DFT results

Q: What does r²SCAN+rVV10 give for titanium-doped HfO2 in the polar Pca2_1 phase, Ti on 6.25% of cation sites ((001) film, in-plane biaxial strain -3%, a single quasi-random Hf30Ti2O64 configuration, best (lowest) unconstrained path found for reversing P in 32 f.u.) (remark: not checked against measurements; the path passes a structure below both polar states)?
A: The energy barrier for polarization reversal is 27.7 meV per formula unit.

Task: estimate the ωB97M-V/SMD//B3LYP-D4 result for H3O⁺-mediated Si–C bond hydrolysis in Si(CH3)2(OH)–CH3 (low-k SiCOH cluster model) in aqueous solution (extra explicit waters: 3, etchant: 1 M, mechanism: direct (no adduct), path: alternative to the lowest found) (remark: this method missed its lab check; probably too high, as the hydronium must stay beside the bond).
Answer: Gibbs free energy barrier at 25 °C (largest rise from the reactants or any preceding minimum) 164.7 kJ mol⁻¹

Q: What does PBEsol give for rutile TiO2 with 1 Ti replaced by Mg and 2 interstitial hydrogen in a supercell of 8 formula units (lowest-energy configuration found, relaxed to zero stress, space group Cm, parent rutile axes with a ≤ b) (remark: the same calculation in r2SCAN+rVV10 missed its lab check; undoped rutile TiO2 comes out much too soft)?
A: The soft-mode frequency along the a axis is 220 cm-1, the soft-mode frequency ωs in the b direction is 182 cm-1, the c-axis soft-mode frequency is 106 cm-1, the ratio of the soft-mode dielectric strength to the ionic permittivity along a is 0.15, the relative contribution of the soft mode to the lattice dielectric constant along b is 0.10 and the proportion of the ionic dielectric response along c arising from the soft phonon is 0.41.

Task: estimate the r²SCAN ΔSCF on HSE06 geometries result for an In atom (bonded to 6 O at 2.11 to 2.33 Å; 4.5 Å into the amorphous InGaZnO4 from the interface) in a stack of amorphous HfO2 on an amorphous InGaZnO4 substrate (remark: atoms' shifts narrowly missed their lab check; one small model of the interface).
Answer: In 3d binding energy shift relative to the average inside the amorphous InGaZnO4 -0.12 eV

Q: What does RPBE//rev-vdW-DF2 give for the reaction SiF3I* → SiF2I* + F* on Si-terminated PtSi(011) (axes b < a < c) (remark: further bonds break past the saddle)?
A: The transition-state energy relative to the gas-phase reactant is 1.22 eV.

Task: estimate the HSE06 (relaxed in HSE06) result for an interstitial N2 molecule in amorphous In-Ga-Zn oxide (In:Ga:Zn = 3:1:2) (at a site beside a void where it rests at charge 0 as an N2 molecule, with N bonded to Zn at 2.48 Å, and N bonded to no metal, Fermi level at the conduction band minimum, against N2 gas) (remark: a learned potential made the glass; not checked against measurements; without dispersion; one site in one model; includes a lasting rearrangement of the glass).
Answer: energy of formation for charge state 0 2.05 eV

Q: What does CCSD(T)//ωB97X-D3(BJ) give for gaseous SnFI2 (name: fluorodiiodotin) (remark: not checked against measurements; probably a little low, as the bonds to iodine come out too short)?
A: The vertical electron affinity (VEA) is 3.24 eV and the anion vertical electron detachment energy (VEDE) is 4.15 eV.

Q: What does HSE06 on r²SCAN+rVV10 geometries give for monoclinic (P21/c) Hf0.5Zr0.5O2 with Bi on 12.5% of the cation sites and compensating vacancies on 3.12% of the O sites (stress-free, one quasi-random Hf14Zr14Bi4O62 cell) (remark: not checked against measurements)?
A: The theoretical E_gap (counting any defect levels) is 3.60 eV.

Task: estimate the HSE06 (partly with r²SCAN force constants) + T-matrix and Boltzmann transport result for V_C in 4H-SiC (polytype 4H, site C_h, q = +2, N_def = 1E20 cm^-3, T = 300 K, BTE-RTA, carrier scattering excluded) (remark: the same calculation in r2SCAN missed its lab check on dopants that give free carriers; the defect's scattering is probably a little low; from a small supercell, whose images affect the defect strongly; a lower structure may have been missed; this charge state may not be the stable one).
Answer: phonon frequency at 50% cumulative lattice thermal conductivity 2.6 THz and phonon mean free path ℓ at which the normalised accumulated κ is 50% 1700 nm

Task: estimate the r²SCAN-D4//ωB97X-D3(BJ) result for the AsO2 + OH dissociation channel of the isolated AsO2(OH) molecule (remark: not checked against measurements).
Answer: bond dissociation energy at 0 K 2.98 eV

Q: What does ωB97M-V//ωB97X-D3(BJ) give for gaseous RuF4 (name: ruthenium tetrafluoride) (remark: not checked against measurements; a ground state's spin is unsure)?
A: The adiabatic ionisation energy is 11.58 eV.

Q: What does PBE0-D3(BJ) give for the gas-phase reaction Pb(NEt2)4 → Pb(NHEt)(NEt2)3 + C2H4 (remark: not checked against measurements)?
A: The enthalpy change of the reaction at 298 K is 90.0 kJ mol⁻¹ and the entropy of reaction at 298 K and 1 bar is 178 J/(mol K).

Task: estimate the ωB97X-D3(BJ) result for gaseous SiHClI2 (name: chlorodiiodosilane).
Answer: q_Hirshfeld(Si) 0.24 e, q_Hirshfeld(H) -0.05 e, q_Hirshfeld(Cl) -0.10 e and Hirshfeld charge on each I atom -0.05 e

Q: What does HSE06 on r²SCAN geometries give for a Ga atom (neighbours O at 1.79, 1.85 and 1.88 Å; H at 1.58 Å; nearest metal Zn at 2.93 Å; 1.58 Å from the defect) at an O vacancy holding one H (charge -1; as H on metal; the missing O was bonded to 2 In and 2 Ga; nearest metals Ga at 2.1 Å, In at 2.4 Å, Ga at 2.4 Å, In at 2.8 Å and In at 3.2 Å) in amorphous InGaZnO4 generated with a cooling rate of 270 K/ps (remark: such values missed their lab check; a learned potential made the glass; it may ionize in a larger cell; metals trap two of the electrons, and in HSE06 such forms are almost never as stable as charge +1; includes a lasting rearrangement of the glass; the sign means little, as η is near 1)?
A: The C_Q(⁷¹Ga) is 24.0 MHz and the ηQ is 1.

Task: estimate the PBEsol on HSE06 geometries result for Ti on Hf's site (charge 0; 0.4 Å into the amorphous HfO2 from the interface; nearest its centre are Ti at 0.0 Å, O at 1.8 Å and O at 1.9 Å) in a stack of amorphous HfO2 on an amorphous SiO2 substrate (remark: atoms' shifts narrowly missed their lab check; one small model of the interface).
Answer: initial-state O 1s BE with the defect minus that without it, for one atom 1.8 Å from the defect center 0.00 eV, initial-state O 1s BE with the defect minus that without it, for one atom 1.9 Å from the defect center 0.26 eV, defect-induced O 1s BE shift without final-state effects (one atom 2.0 Å from the defect center, 3rd highest signed value of the 3 site types there) -0.17 eV, initial-state O 1s core-electron binding energy shift (ΔCEBE) induced by the defect on one atom lying 2.0 Å from its centre, the 2nd of 3 classes at that radius from highest to lowest value 0.00 eV, initial-state O 1s BE shift due to the defect for the atom with the highest of 3 distinct values 2.0 Å from its center 0.06 eV and initial-state O 1s BE with the defect minus that without it, for one atom 2.3 Å from the defect center -0.24 eV

Q: What does LAK give for interstitial O in a Pt(111)/m-HfO2(010)/Pt(111) stack (located in the electrode at a distance of 2.9 Å from interface #1, areal concentration 9.4×10¹³ cm⁻²) (remark: one site in one model; run without spin; not checked against measurements)?
A: The E_form (EF = electrode Fermi level, μ referenced to molecular O2) is 1.26 eV.

Task: estimate the ωB97X-D3(BJ) result for gaseous WF(OH)⁻ (quartet, anion of: fluoro(hydroxo)tungsten).
Answer: q_Hirshfeld(W) -0.31 e, q_Hirshfeld(F) -0.36 e, Hirshfeld charge of the hydroxo ligand -0.33 e, Hirshfeld Nα − Nβ for the W atom 2.87, Hirshfeld Nα − Nβ for the F atom 0.06 and Hirshfeld spin density on the hydroxide ligand 0.06

Task: estimate the transition-state theory on r²SCAN+rVV10 result for tricarbonyl(trimethylenemethane)ruthenium adsorbed on a full inhibitor layer of butanethiol (bound by BuSH + OH* → C4H9S* + H2O; 3.8 per nm²) on disordered RuO2 layer on Ru(0001), with 3.8 OH per nm² (a model of ruthenium's native oxide) (supercell area 1.57 nm², p_gas = 10 Pa) (remark: not checked against measurements; one patch of a glass that a learned potential made; with estimated vibrations).
Answer: log10(equilibrium coverage) of the molecularly adsorbed species at 250 °C, as a fraction of sites and with reactions neglected -8.3

Task: estimate the r²SCAN+rVV10 result for Ti(OtBu)4 adsorbed on bare C54-TiSi2(001) (intact molecule, surface coverage 0.64 nm^-2) (remark: partly dissociated, with a bond stretched by over 18%; the thin slab distorts; the surface is metastable, as it has a lower form).
Answer: min. d(C–Ti), adsorbate C to surface Ti 2.69 Å, min. d(Ti–Si), adsorbate Ti to surface Si 2.63 Å, min. d(H–Ti), adsorbate H to surface Ti 2.12 Å, min. d(O–Ti), adsorbate O to surface Ti 1.97 Å, largest change in Ti-O bond length on adsorption 0.365 Å and largest change in C-O bond length on adsorption 0.042 Å

Task: estimate the r2SCAN result for O-vacancy defect in a-In-Ga-Zn-O of metal composition In:Ga:Zn = 10:1:1 (atomic) (structure 3, 177 atoms per cell) (remark: a learned potential made the glass; not checked against measurements).
Answer: site-averaged energy over all O sites above the lowest-energy form found, q = +2, locally relaxed 1.53 eV and standard deviation of the site-resolved energy over all O sites for q = +2, each only locally relaxed 0.62 eV

Task: estimate the PBEsol result for chlorine displaced off-center from the copper lattice site in AlCu (C2/m) (copper site, Wyckoff 2a, monoclinic angle β = 125°) (remark: not checked against measurements).
Answer: E_f − E_f,min for Cl sites, Cu-rich limit bounded by zero native defect formation energy 0.92 eV, E_f − E_f,min for Cl sites, Al-rich limit bounded by zero native defect formation energy 0.75 eV and formation energy above that of the most favorable Cl site, for chemical potentials at the middle of their allowed range 0.75 eV

Task: estimate the r²SCAN-D4/SMD//B3LYP-D4 result for Si-N bond breaking by H2O (H2SO4-assisted, aqueous, Si3N4 cluster model Si(NHSiH3)3-NH2) (explicit solvation by 3 extra waters, 1 molar etchant in preassociated form, associative channel) (remark: this method missed its lab check).
Answer: ΔG(separated reactants → reactant complex) at 25 °C -24.9 kJ mol⁻¹, ΔG‡(TS1) vs. separated reactants (Si–O formation, 25 °C) 12.4 kJ mol⁻¹, G(first intermediate, adduct) − G(separated reactants) at 25 °C -2.8 kJ mol⁻¹, free energy of the hydrogen-transfer transition state TS2 with respect to the isolated reactants at 25 °C 3.6 kJ mol⁻¹, second-intermediate free energy referenced to the free reactants (adduct, 25 °C) -3.2 kJ mol⁻¹ and Gibbs free energy change for forming the third intermediate (adduct) from the isolated reactants at 25 °C -42.9 kJ mol⁻¹

Task: estimate the PBE0-D3(BJ)/SMD//B3LYP-D4 with 12 explicit outer waters result for the aqueous half-reaction [Cu(CH2N5)2(H2O)3] + e⁻ ⇌ [Cu(CH2N5)2]⁻ + 3 H2O (ligand, in any protonation state: 5-aminotetrazolate) (remark: the method's mean absolute error on like measurements is 0.19 V).
Answer: E°_red (vs. SHE) 0.64 V

Q: What does PBEsol give for monoclinic (P21/c) Hf0.5Zr0.5O2 with Y on 6.25% of the cation sites and F on 3.12% of the anion sites (stress-free, one quasi-random Hf15Zr15Y2O62F2 cell) (remark: not checked against measurements)?
A: The mean optical dielectric constant is 4.99.

Task: estimate the BEEF-vdW + harmonic transition-state theory on rescaled rev-vdW-DF2 geometries and vibrations result for near-surface diffusion of atomic B into the Ru(0001) slab (1.7 B atoms/nm², from the lowest-energy site within 2.15 Å below the surface to the lowest-energy site at a depth of 2.15–4.3 Å) (remark: not checked against measurements).
Answer: lg(k/s⁻¹) at 200 °C -13.3, lg(k/s⁻¹) at 300 °C -8.8 and lg(k/s⁻¹) at 400 °C -5.6

Q: What does HSE06 + Boltzmann transport with a constant relaxation time give for Pd4Lu3 (R-3) (crystal structure from r2SCAN) (remark: the same calculation in r2SCAN missed its lab check on Hall coefficients for a constant mean free path; the mean Hall coefficient's sign depends on the scattering that is assumed)?
A: The low-field ordinary Hall constant at 295 K for a field applied along the a direction (positive if hole-like) is -1.16 ×10⁻¹⁰ m³/C, the normal Hall coefficient at 295 K in a weak magnetic field parallel to c (negative for n-type conduction) is -1.69 ×10⁻¹⁰ m³/C and the direction-averaged ordinary low-field Hall coefficient RH at 295 K (negative for electrons) is -1.34 ×10⁻¹⁰ m³/C.

Task: estimate the RPBE//rev-vdW-DF2 result for the dissociation of adsorbed C2 into 2 C adatoms on Al/Sc-terminated Al3Sc(111) (remark: not checked against measurements; the surface itself rearranges; an adsorbed atom has sunk below the surface).
Answer: surface reaction energy ΔE, each adsorbate in its own cell -0.26 eV

Task: estimate the RPBE at r²SCAN's lattice result for a N interstitial defect paired with a H interstitial defect (N_{i}–H_{i}) in monoclinic HfO2 (P21/c) (charge +2, C1 symmetry, local vibrational mode: the 3rd highest of 4, a bend or wag of H across its bond to N) (remark: the structure may be metastable in r2SCAN).
Answer: harmonic vibrational frequency 1295 cm-1

Task: estimate the r²SCAN+rVV10 result for a C atom (in C4H10Ga; bonded to 2 H, C and Ga, and to Mo of the surface) of reacted GaEt3 (split into C4H10Ga (on Mo) and C2H5 (on Mo)) on pristine Mo(110) (adsorbate coverage of 0.89 per nm²) (remark: other products may be lower).
Answer: shortest C–H bond length 1.09 Å, maximum bond distance r_max(C–H) 1.15 Å, bond length d(C-C) 1.52 Å, C-Ga bond distance 2.22 Å, C–Mo(surf) bond length 2.34 Å and z coordinate relative to the highest non-hydrogen atom of the slab without adsorbate 2.6 Å

Q: What does PBEsol give for CsCl-type AlIr (crystal structure from r2SCAN)?
A: The average Fermi velocity is 9.00 ×10⁵ m/s.

Q: What does scalar-relativistic r²SCAN give for the neon–cadmium neutral-atom pair in isolation (lowest electronic state found, relative to the separated-atom limit) (remark: not checked against measurements)?
A: The E_int at R = 3 Å is 0.044 eV.

Task: estimate the r2SCAN result for near-interface V_O in a Hf0.5Zr0.5O2/SiO2/Si(001) heterostructure (1.8 Å into the amorphous Hf0.5Zr0.5O2 from interface 3, the second interface of SiO2 with Hf0.5Zr0.5O2, at a site bonded to 1 Hf + 1 Si) (remark: one site in one model; a metastable level in HSE06; not converged with the cell's size; a lower structure may be missing; the same calculation in HSE06 missed its lab check).
Answer: Fermi energy relative to the Si VBM at which charge states +2 and +1 are equally stable 0.44 eV